First-principles data

| crystal | case | method | remark | trap energy ET − EV for the +4/+3 transition, with respect to the a-In₂O₃ valence band [eV] | trap energy ET − EV for the +3/-1 transition, with respect to the a-In₂O₃ valence band [eV] |
|---|---|---|---|---|---|
| O vacancy with added N near the amorphous HfO₂/amorphous In₂O₃ interface | 0.0 angstroms inside the HfO₂ (amorphous) from interface 1 | r2SCAN | one site in one model; includes a wider rearrangement of the stack; the same calculation in HSE06 missed its lab check | 0.81 | 0.98 |